Calculated properties

PBEsol on HSE06 geometries run on monoclinic HfO2 in P2_1/c, monoclinic, complex of hafnium-site calcium and hafnium-site silicon, charge -1, spin 1/2, about C1 symmetry, nucleus: O with 1 O at 2.10 Å and 3 Hf at 2.10 to 2.15 Å, 2.1 Å from the atom with the most spin (remark: this charge is never the stable one) finished: ¹⁷O isotropic hyperfine coupling constant = -55.4 MHz, anisotropic part b of the ¹⁷O hyperfine interaction (A∥ = a_iso + 2b) = -70.0 MHz, ¹⁷O quadrupolar coupling constant C_Q = -5.65 MHz, atomic spin population (Voronoi partitioning) = 0.438 electrons